First-principles data

Ti2MoGeSi5 (C2, monoclinic) by PET-MAD-S 1.6 (machine-learned potential) -> volume 13.9 Å³/atom
Na2LiInI4 (I4/mmm, tetragonal) by HISS+SOC -> computed smallest direct gap 2.150 eV, hole mass (harmonic mean over directions) 0.235 m_e, shear modulus (Hill average) 8.35 GPa, Young's modulus (Hill average) 21.47 GPa, elastic constant C11 33.51 GPa, elastic constant C12 5.37 GPa
NaBiHf2O6 (Imm2) by AM05 -> mean electron effective mass 0.64 m_e
BaCN2 (R-3m), +1% biaxial strain in the (0001) plane, other dimensions held by PET-OMat-S (machine-learned potential) -> energy relative to the unstrained cell 1.157 meV/atom, mean in-plane stress, positive in tension 0.869 GPa
Bi3O4Br (P4/mmm, tetragonal) by DFT (r2SCAN) -> lattice constant a 3.944 Å, lattice constant c 9.361 Å, density 8.792 g/cm³, mean distance to the nearest neighbour 2.430 Å
zirconium monotelluride (ZrTe) (Fm-3m, cubic) by hybrid DFT (HSE06) (remark: doubtful: it includes the strain energy of another functional's geometry) -> energy relative to the P-6m2 structure 506.4 meV/atom
Li2PbGeSe2S2 (Fmm2, orthorhombic) by hybrid DFT (HSE06) -> lowest optical phonon at the zone centre (negative if imaginary) -47.60 cm⁻¹
ErMo5 (P4/mmm) by DFT-LDA (remark: doubtful: the run may have ended in a false, metastable or unconverged electronic or spin state) -> net magnetic moment 0.00 μB/atom
ordered AlP0.2As0.6Sb0.2 (R3m, rhombohedral) by DFT (PBEsol) -> elastic constant C13 37.07 GPa, elastic constant C33 137.5 GPa, elastic constant C44 32.69 GPa, Poisson's ratio (Hill average) 0.271, Vickers hardness (empirical estimate) 5.690 GPa, longitudinal speed of sound in a polycrystal 5.756 km/s
Zr2P2O (C2/m, monoclinic) by DFT (r2SCAN) -> lowest optical phonon at the zone centre (negative if imaginary) 98.88 cm⁻¹
Ga2PbBr6 (R3, rhombohedral) by r2SCANh -> computed smallest direct gap 3.485 eV
IrCuMg4 (P4/mmm, tetragonal) by DFT (r2SCAN) -> resistivity times mean free path, ρλ (along c) 13.84 10⁻¹⁶ Ω m²